Computed values

| crystal | space group | system | method | average volume per atom [A^3/atom] |
|---|---|---|---|---|
| HfIr2Zn | No. 123 | - | PET-MAD-S 1.6 (machine-learned potential) | 15.3 |
| HgPb2ICl3 | No. 8 | - | r²SCAN | 37.8 |
| In7PAs6 | No. 160 | at 6 gigapascals | GFN1-xTB (tight binding) | 25.5 |
| Rh5Au4 | No. 139 | - | HSE | 15.4 |